Calculated properties

compound; symmetry; theory; shear modulus [GPa]; Young's modulus of elasticity [GPa]; observed
monoclinic Bi₇TiSb₂₄S₄₈; Cm, #8; r2SCAN+rVV10; 17; 44; -
cubic Mg₃InN; Pm3̄m, #221; r2SCAN+rVV10; 52; 127; -
cubic TiTa₂Mo; F4̄3m, #216; r2SCAN meta-GGA; 45; 126; -
Y2OsC2; Pnma; r2SCAN meta-GGA; 80; 200; -
cubic K₃AlF₆; Fm3̄m, #225; r2SCAN+rVV10; 16; 44; -
tetragonal Zr₃Si₂; P4/mbm, #127; r2SCAN meta-GGA; 95; 231; -
Hf5ZrN4; C2/m; r2SCAN+rVV10; 112; 286; -
tetragonal ordered Rb₀.₂₅K₀.₇₅Li₃SiO₄; I4/m, #87; r2SCAN meta-GGA; 42; 105; -
Sc5As4Te; Immm; r2SCAN+rVV10; 60; 147; -
rhombohedral ZrNbC₂; R3̄m, #166; r2SCAN+rVV10; 201; 484; Zr0.5Nb0.5C (alloy, Fm-3m): Young's modulus = 451 GPa (before irradiation)
CsCl-type RuSi; Pm3̄m, #221; r2SCAN meta-GGA; 119; 313; -
orthorhombic Ca₂Pt₃Si₅; Ibam, #72; r2SCAN meta-GGA; 52; 137; -
Al2WO6; P-31m; r2SCAN+U; 186; 453; -
rhombohedral P₂Te₃; R3̄m, #166; r2SCAN+D4; 23; 57; -
hexagonal YAg₂Zn₃; P6/mmm, #191; r2SCAN meta-GGA; 43; 112; -
orthorhombic La₃Sn₄; Cmcm, #63; GGA-PBEsol; 33; 83; -